B2GeMgO6 (R-3) (+3% biaxial strain in the (11-20) plane) was studied in r2SCAN+rVV10, where its calculated electronic band gap equals 5.08 eV.

Within HISS, Cu2ZnGeSeSTe2 (Cm) (remark: doubtful) is found to have a calculated electronic band gap of 0.82 eV.

Au2H2SSe (Cm) was studied in TASK, where its calculated electronic band gap equals 2.75 eV.

Within HSE06, C2LaNY2 (P-3m1) (-2% biaxial strain in the (0001) plane) is found to have a calculated electronic band gap of 0.00 eV.